DFT results

According to DFT (r2SCAN), Sc6CrS8 (space group I4/mmm) has a density of 3.45 g/cm³, an energy above competing phases of 67 meV/atom, a cohesive energy of 5.41 eV/atom and a states at Fermi level of 0.33 per eV per atom.

According to DFT (r2SCAN), Rh3Zn2Si (space group P-3m1) has a density of 10.01 g/cm³, an energy above competing phases of -14 meV/atom, a cohesive energy of 4.68 eV/atom and a states at Fermi level of 0.21 per eV per atom.

At the DFT (r2SCAN) level, CdIn2SiP4 (space group I-42m) shows a density of 4.37 g/cm³, an energy above competing phases of 5 meV/atom and a cohesive energy of 3.34 eV/atom.

According to DFT (r2SCAN), TlNbO3 (space group R3m) has a density of 8.27 g/cm³ and a cohesive energy of 5.67 eV/atom.

According to DFT-PBEsol, CoAl4Ge (space group I4/mcm) has a density of 4.33 g/cm³, an energy above competing phases of 99 meV/atom and a states at Fermi level of 0.36 per eV per atom.

According to DFT (r2SCAN), Pb4Lu2O7 (space group Ima2) (spin-paired calculation) has a density of 8.98 g/cm³ and a cohesive energy of 5.27 eV/atom.

At the r2SCAN+rVV10 level, Po3Se4 (space group P-1) shows a density of 7.40 g/cm³, an energy above competing phases of 40 meV/atom, a cohesive energy of 2.62 eV/atom and a states at Fermi level of 0.04 per eV per atom.

According to DFT (r2SCAN), MgZnSiO4 (space group Imma) has a density of 4.54 g/cm³, an energy above competing phases of 72 meV/atom and a cohesive energy of 5.34 eV/atom.

At the DFT (r2SCAN) level, Ti3Ru2O11 (space group P-1) shows a density of 5.05 g/cm³ and a cohesive energy of 5.88 eV/atom.

According to r2SCAN+rVV10, BaN2 (space group C2/c) has a density of 5.02 g/cm³, a cohesive energy of 4.70 eV/atom and a states at Fermi level of 0.224 per eV per atom.

According to r2SCAN+rVV10, TiNb5SnTe (space group Pmm2) has a density of 8.68 g/cm³, a cohesive energy of 5.90 eV/atom and a states at Fermi level of 0.95 per eV per atom.

Experimentally, BeSiN2 (wurtzite, P63mc) has a density of 3.12 g/cm³ (pycnometric). At the DFT (r2SCAN) level, BeSiN2 (space group P-42c) shows a density of 3.26 g/cm³, an energy above competing phases of 6 meV/atom and a cohesive energy of 5.90 eV/atom.

According to r2SCAN+rVV10, TlSb3S5 (space group P21/c) has a density of 5.22 g/cm³, an energy above competing phases of -2 meV/atom and a cohesive energy of 3.27 eV/atom.

According to revTPSS, Ra3AlN3 (space group P2_1/c) has a density of 8.35 g/cm³.

According to DFT (r2SCAN), half-Heusler MnIrSn has a density of 10.52 g/cm³, an energy above competing phases of 24 meV/atom, a cohesive energy of 4.87 eV/atom and a states at Fermi level of 0.42 per eV per atom.

At the r2SCAN+rVV10 level, RhSiSe (space group P2_1/c) shows a density of 6.84 g/cm³, an energy above competing phases of 12 meV/atom and a cohesive energy of 5.12 eV/atom.

According to DFT (r2SCAN), CdSi7P2 (space group I-4m2) has a density of 2.98 g/cm³, an energy above competing phases of 52 meV/atom and a cohesive energy of 4.12 eV/atom.

At the DFT (r2SCAN) level, Ba4Zr3O10 (space group I4/mmm) shows a density of 6.10 g/cm³, an energy above competing phases of 0 meV/atom and a cohesive energy of 6.66 eV/atom.

According to DFT (r2SCAN), Tc3CO (space group P-3m1) has a density of 9.17 g/cm³, an energy above competing phases of 20 meV/atom, a cohesive energy of 6.38 eV/atom and a states at Fermi level of 0.19 per eV per atom.

At the revTPSS level, NdDyNi3P3O (space group P4/nmm) shows a density of 7.54 g/cm³ and a states at Fermi level of 0.46 per eV per atom.

At the r2SCAN+rVV10 level, PdV2Se6 (space group C2/m) shows a density of 6.21 g/cm³, an energy above competing phases of 51 meV/atom, a cohesive energy of 4.02 eV/atom and a states at Fermi level of 0.25 per eV per atom.

At the DFT (r2SCAN) level, spinel Sn2GeN4 shows a density of 7.23 g/cm³, an energy above competing phases of 171 meV/atom and a cohesive energy of 4.11 eV/atom.

According to r2SCAN+rVV10, Be3As2 (space group I-42d) has a density of 4.01 g/cm³, an energy above competing phases of 13 meV/atom and a cohesive energy of 3.73 eV/atom.

At the DFT (r2SCAN) level, Sc2Se (space group P-3m1) shows a density of 4.12 g/cm³, an energy above competing phases of 60 meV/atom, a cohesive energy of 4.69 eV/atom and a states at Fermi level of 0.74 per eV per atom.